Within rev-vdW-DF2 on r²SCAN+rVV10 geometries, the reaction B-N + CH3OH → B-OCH3 + H-N of one molecule with one B-N bond in amorphous SiBCN network in which 8% of the atoms are hydrogen (simulation cell Si$_{28}$B$_{24}$N$_{54}$C$_{8}$H$_{10}$) (for a typical B–N bond of 1.51 Å, with 2 N and 1 C neighbors on the attacked B and 1 B and 2 Si on the leaving N, whose other bonds make angles of 124° and 140° with this bond) (remark: barely checked against measurements; the glass is a bond-switching model; this glass's gap and easiest reactions may be those of defects; probably about 0.2 eV too low, to judge by coupled cluster on molecules; the attacked bond doesn't fully break) is found to have a ΔE‡ (relative to the separated gas molecule and glass) of 2.16 eV and an activation energy relative to the molecule's lowest-energy state next to the bond of 2.74 eV.
The reaction Si-O + H2 → Si-H + H-O of one molecule with one Si-O bond in ZrSiO$_{4}$ in non-crystalline form (at one typical 1.65 Å bond of the attacked SiO4 unit, leaving O shared by 1 Si and 2 Zr, its other bonds at 98° and 139° to this one) was studied in PBE0-D3(BJ) on r²SCAN+rVV10 geometries (remark: barely checked against measurements; a learned potential made the glass; probably about 0.2 eV too low, to judge by coupled cluster on molecules; the search is unsure in glasses with a metal; the attacked bond doesn't fully break), where its ΔE‡ (relative to the separated gas molecule and glass) equals 2.48 eV.
The reaction N-AlEt2* + NH3 + NH3 → N-AlEt(NH2)* + C2H6 + NH3 (co-reactant's ligand exchange; following N-H* + AlEt3 → N-AlEt2* + C2H6; the grafted Al is bonded to one N and two NH2 of the surface) on β-Si$_{3}$N$_{4}$(0001) terminated with 6.0 NH$_{2}$ and 6.0 NH groups per nm² (A$_{cell}$ = 1.50 nm²) was studied in HSE06-D3(BJ)//r²SCAN+rVV10 (remark: r2SCAN+rVV10 missed its lab check on barriers), where its E(TS) − E(separated reactants) equals 0.12 eV and its reverse energy barrier from the product state before desorption equals 1.20 eV.
Within rev-vdW-DF2//r²SCAN+rVV10, the reaction O-H* + AlMe2(OiPr) → O-AlMe(OiPr)* + CH4 (first ligand exchange) on hydroxylated monoclinic HfO2(-111), with 2.3 terminal OH, 2.3 bridging OH and 2.3 H2O per nm² (1.31 nm² cell) (remark: r2SCAN+rVV10 missed its lab check on barriers) is found to have an apparent barrier referenced to separated reactants of -1.47 eV and an energy barrier of the reverse surface reaction, from adsorbed products of 2.33 eV.
The reaction Ge-S + H2S → Ge-SH + H-S of one molecule with one Ge-S bond in GeS$_{2}$ in non-crystalline form (for cleavage of one 2.14 Å bond selected for a low transition-state energy, where the attacked Ge has 3 S neighbors and the departing S has 2 Ge neighbors, with an Ge–S–Ge angle of 100°) was studied in PBE0-D3(BJ) on r²SCAN+rVV10 geometries (remark: barely checked against measurements; a learned potential made the glass; probably about 0.2 eV too low, to judge by coupled cluster on molecules; the attacked bond doesn't fully break), where its ΔE‡ (relative to the separated gas molecule and glass) equals -0.31 eV and its activation energy relative to the molecule's lowest-energy state next to the bond equals 0.91 eV.
Within PBE0-D3(BJ) on r²SCAN+rVV10 geometries, the reaction Si-O + H2 → Si-H + H-O of one molecule with one Si-O bond in a-SiO$_{2}$ with a low mass density (for cleavage of one 1.63 Å bond selected for a low transition-state energy, where the attacked Si has 4 O neighbors and the departing O has 2 Si neighbors, with an Si–O–Si angle of 125°) (remark: barely checked against measurements; the glass is a bond-switching model; probably about 0.2 eV too low, to judge by coupled cluster on molecules) is found to have a ΔE‡ (relative to the separated gas molecule and glass) of 1.94 eV and an activation energy relative to the molecule's lowest-energy state next to the bond of 2.06 eV.
The reaction Al-N + H2S → Al-SH + H-N of one molecule with one Al-N bond in AlN in non-crystalline form (at one 1.81 Å bond picked for a low transition state and for a low product, with the attacked Al bonded to 4 N, and the leaving N to 4 Al at angles of 86°, 109° and 126° to the bond) was studied in PBE0-D3(BJ) on r²SCAN+rVV10 geometries (remark: barely checked against measurements; a learned potential made the glass; other bonds change too; probably about 0.2 eV too low, to judge by coupled cluster on molecules; the search is unsure in glasses with a metal; the attacked bond doesn't fully break), where its ΔE‡ (relative to the separated gas molecule and glass) equals 1.39 eV and its activation energy relative to the molecule's lowest-energy state next to the bond equals 0.61 eV.
The reaction Si-N + H2S → Si-SH + H-N of one molecule with one Si-N bond in amorphous SiOCN network in which 11% of the atoms are hydrogen (simulation cell Si$_{40}$O$_{40}$N$_{18}$C$_{10}$H$_{14}$) (lowest among the bonds of this kind examined) was studied in rev-vdW-DF2 on r²SCAN+rVV10 geometries (remark: barely checked against measurements; the glass is a bond-switching model; probably about 0.2 eV too low, to judge by coupled cluster on molecules; the attacked bond doesn't fully break), where its ΔE‡ (relative to the separated gas molecule and glass) equals 0.13 eV.
Within r²SCAN on r²SCAN+rVV10 geometries, the reaction Si-C + CH3OH → Si-OCH3 + H-C of one molecule with one Si-C bond in a-SiC:H with 42 at.% H (modeled as Si$_{40}$C$_{44}$H$_{60}$) (for cleavage of one typical Si–C bond of length 1.86 Å, Si center bound to 1 H and 3 C, departing C bound to 4 Si, angles at C of 95°, 104° and 109° to the bond) (remark: barely checked against measurements; the glass is a bond-switching model; probably about 0.2 eV too low, to judge by coupled cluster on molecules) is found to have a ΔE‡ (relative to the separated gas molecule and glass) of 3.19 eV and an activation energy relative to the molecule's lowest-energy state next to the bond of 2.33 eV.
The reaction In-O + NH3 → In-NH2 + H-O of one molecule with one In-O bond in In$_{2}$O$_{3}$ in non-crystalline form (one site picked for a low TS, d(In–O) = 2.1 Å, CN(attacked In) = 5 O, CN(leaving O) = 4 In, ∠In–O–In = 109°, 122°, 123° to the bond) was studied in r²SCAN+rVV10 (remark: barely checked against measurements; a learned potential made the glass; other bonds change too; probably about 0.2 eV too low, to judge by coupled cluster on molecules; the search is unsure in glasses with a metal; leaves out any barrier to the bond's final parting; includes a lasting rearrangement of the glass), where its ΔE‡ (relative to the separated gas molecule and glass) equals 0.76 eV.
Within PBE0-D3(BJ) on r²SCAN+rVV10 geometries, the reaction Hf-N + H2 → Hf-H + H-N of one molecule with one Hf-N bond in Hf$_{2}$Si$_{2}$O$_{5}$N$_{2}$ in non-crystalline form (for cleavage of one typical Hf–N bond of length 2.22 Å, Hf center bound to 3 O and 4 N, departing N bound to 4 Hf, angles at N of 94°, 112° and 113° to the bond) (remark: barely checked against measurements; a learned potential made the glass; other bonds change too; probably about 0.2 eV too low, to judge by coupled cluster on molecules; the search is unsure in glasses with a metal; the attacked bond doesn't fully break; includes a lasting rearrangement of the glass) is found to have a ΔE‡ (relative to the separated gas molecule and glass) of 1.44 eV.
The etch step (*Si)SiCl3 + Cl(g) → *Si• + SiCl4(g) (Cl• breaking the last Si-Si back bond; once the site has reacted with 2 Cl2) on Si$_{0.5}$Ge$_{0.5}$(100)-(2×1) with one Cl per dimer atom (starting site geometry: one Si bound to Cl (2.05 Å), Cl (2.06 Å), Cl (2.06 Å) and Si (2.46 Å), cell area: 1.22 nm²) was studied in HSE06-D3(BJ)//r²SCAN+rVV10 (remark: this method missed its lab check on barriers; includes the strain of a crowded layer; one random arrangement of the alloy; semilocal DFT tends to lower or remove radicals' barriers; without the halogen atom's spin-orbit coupling), where its energy of the TS referenced to the separated reactants equals 0.25 eV.
Within r²SCAN on r²SCAN+rVV10 geometries, the reaction Ti-O + NH3 → Ti-NH2 + H-O of one molecule with one Ti-O bond in TiSi$_{2}$O$_{6}$ in non-crystalline form (for cleavage of one 1.82 Å bond selected for a low transition-state energy, where the attacked Ti has 4 O neighbors and the departing O has 2 Ti neighbors, with an Ti–O–Ti angle of 131°) (remark: barely checked against measurements; a learned potential made the glass; other bonds change too; probably about 0.2 eV too low, to judge by coupled cluster on molecules; the search is unsure in glasses with a metal; a higher saddle may lie on the way) is found to have a ΔE‡ (relative to the separated gas molecule and glass) of 0.28 eV and an activation energy relative to the molecule's lowest-energy state next to the bond of 1.01 eV.
Within rev-vdW-DF2 on r²SCAN+rVV10 geometries, the reaction Ge-O + HBr → Ge-Br + H-O of one molecule with one Ge-O bond in amorphous GeO2 (at one 1.75 Å bond picked as typical, with the attacked Ge bonded to 4 O, and the leaving O to 2 Ge at an angle of 135° to the bond) (remark: barely checked against measurements; a learned potential made the glass; other bonds change too; probably about 0.2 eV too low, to judge by coupled cluster on molecules; the highest of 2 saddles; the attacked bond doesn't fully break) is found to have a ΔE‡ (relative to the separated gas molecule and glass) of 0.52 eV and an activation energy relative to the molecule's lowest-energy state next to the bond of 0.97 eV.
Within PBE0-D3(BJ) on r²SCAN+rVV10 geometries, the reaction Sr-O + NH3 → Sr-NH2 + H-O of one molecule with one Sr-O bond in amorphous SrTiO3 (at one 2.5 Å bond picked as typical, with the attacked Sr bonded to 8 O, and the leaving O to 1 Ti and 4 Sr at angles of 87°, 95°, 104° and 105° to the bond) (remark: barely checked against measurements; a learned potential made the glass; other bonds change too; probably about 0.2 eV too low, to judge by coupled cluster on molecules; the search is unsure in glasses with a metal; the attacked bond doesn't fully break) is found to have a ΔE‡ (relative to the separated gas molecule and glass) of 1.74 eV.
Within r²SCAN+rVV10, the reaction Zn-O + H2 → Zn-H + H-O of one molecule with one Zn-O bond in Zn$_{2}$SiO$_{4}$ in non-crystalline form (one 3.36 Å bond, chosen for its low-lying saddle point, between the attacked Zn (bonded to 3 O) and the leaving O (bonded to 1 Si and 2 Zn, at 65°, 113° and 139° to the bond)) (remark: barely checked against measurements; a learned potential made the glass; other bonds change too; probably about 0.2 eV too low, to judge by coupled cluster on molecules; the search is unsure in glasses with a metal; reducing the cations instead may be far more favourable; the attacked bond doesn't fully break; a higher saddle may lie on the way; counted from a lower form of the glass) is found to have a ΔE‡ (relative to the separated gas molecule and glass) of 0.00 eV.